Calculated properties

bare (0001)-oriented α-Al2O3 substrate, ordered monolayer of the amine C12H27N (R-NH2 → RNH2*, R = dodecyl), Γ = 5.11 molecules nm⁻², 1/cell | BEEF-vdW on rev-vdW-DF2 geometries (remark: this kind of calculation missed its lab check; such changes were mostly too negative) | WF shift vs. uncoated substrate (flat-band vacuum-level step): -3.71 eV
a-SiO2 with a surface OH coverage of 4.1 per nm², reaction O-H* + Hf(NMe2)4 → O-Hf(NMe2)3* + HNMe2 (Hf(NMe2)4 = tetrakis(dimethylamido)hafnium) at a full inhibitor layer of bis(dimethylamino)dimethylsilane (bound by SiMe2(NMe2)2 + H* → SiC4H12N* + C2H7N; 2.1 per nm²), less one molecule per cell,, 1.45 nm² supercell, gas pressure 10 Pa | transition-state theory on r2SCAN+rVV10 (remark: not checked against measurements; one patch of a glass that a learned potential made; the reference layer relaxed to a lower form; the slab has a lower form; with estimated vibrations) | EA (Arrhenius) for volatile product desorption at 250 °C: 0.55 eV | log10 of the attempt frequency for desorption of the volatile product in s⁻¹ at 250 °C: 16.8 | 250 °C desorption rate constant of the gaseous product, as log10(k/s⁻¹): 11.5
amorphous In-Ga-O (In:Ga = 1:2) | HSE06 (remark: a learned potential made the glass; this method's gaps are too narrow, to judge by measurements; larger cells give narrower gaps) | theoretical band gap counting localized tail states as band states: 2.92 eV
gas-phase reaction Hf(OH)(OMe)3 → Hf(OMe)3 + OH | PBE0-D3(BJ) | Hf-O bond length to the leaving ligand in the reactant: 1.934 Å | Σ(Wiberg-Mayer bond orders) to the leaving ligand: 0.96 | relaxed force constant of the bond that breaks: 250 N/m | Bader charge of the leaving ligand in the reactant: -0.69 e | De to unrelaxed fragments: 551 kJ/mol
hexagonal Zr5AgPb3 [P6_3/mcm, #193], crystal structure from r2SCAN | LAK + Boltzmann transport with a constant mean free path (remark: the same calculation in r2SCAN missed its lab check; the mean Hall coefficient's sign depends on the scattering that is assumed; so anisotropic that a polycrystal's value can lie far from the mean) | ordinary low-field Hall coefficient RH for B ∥ a at 295 K (negative for electrons): -1.55 ×10⁻¹⁰ m³/C | low-field ordinary Hall coeff. (295 K, B ∥ c, n-type negative): -0.846 ×10⁻¹⁰ m³/C | directional mean of the ordinary Hall coefficient for ωcτ ≪ 1 at 295 K (RH < 0 for electrons): -1.32 ×10⁻¹⁰ m³/C
dissociative attachment process e + Ir(O)H → O⁻ + IrH in the gas phase | r2SCAN-D4//ωB97X-D3(BJ) (remark: not checked against measurements) | 0 K thermochemical limit for the reaction: 3.65 eV
Tl-doped Si (Fd-3m, 3.12 at.% substitutional Tl, 1.5×10²¹ cm⁻³), periodically doped with neutral impurities, r2SCAN cell parameters from before doping | r2SCAN (remark: not checked against measurements) | theoretical ΔEg from dopant-induced strain only: 0.032 eV
oxygen vacancy near the a-HfO2/a-In3GaZn2O8 interface, d = 6.4 Å from interface 1 into a-In3GaZn2O8, first shell 1 Ga / 2 In / 1 Zn, EF = EV (a-In3GaZn2O8), μ ref. O2 molecule | HISS (remark: one site in one model; not converged with the cell's size; not checked against measurements) | defect formation energy in charge state +1: 1.41 eV